## aminated monoclinic HfO2(001) with 3.8 × 10¹⁴ cm⁻² bridging NH2 and 3.8 × 10¹⁴ cm⁻² bridging OH, surface Hf atom (bonded to 5 O and N, and to O of the adsorbate; 1.2 Å below the adsorbate-free surface's top heavy atom) beside intact adsorbed H2O, coverage 0.95 per nm²
PBEsol ΔSCF on r²SCAN+rVV10 geometries results
remark: its lab check passed, but had no case like this; the surface is metastable, as it has a lower form; at best metastable, as a reacted form is lower; less sure for a transition metal in a compound
core-level Hf 4f7/2 binding-energy shift (relative to the substrate's own line): -0.11 eV